Calculated properties

With LDA, we obtain for MgFePt₂ (P4/mmm, #123) ((001)-plane biaxial strain: -0.5%) a total magnetic moment per atom of 0.8 μB per atom.
With r²SCAN+SOC, we obtain for Ni₄Sn₅Ge₃ (P4̄3m, #215) (ε_[001] = +0.8%, uniaxial) (remark: doubtful) a density of electronic states g(E) within roughly 0.4 eV on either side of the Fermi level of 0.342 states/eV per atom.